Computed values

| Formula | Space group | Functional | Result |
|---|---|---|---|
| GaTaO4 | #33 | DFT-r2SCAN | hole effective mass along b 2.7 m_0; hole effective mass along the a axis 7.7 m_0; hole effective mass along the c axis 8.9 m_0 |
| Y3Zn4Si2 | C2/m | DFT-r2SCAN | E_f -0.62 eV per atom |